DFT results

crystal	space group	functional	total magnetic moment per atom [μB per atom]
LiRhS2	Fd-3m	r²SCANh	0.00
Cu6In	Imma	r2SCAN meta-GGA	0.00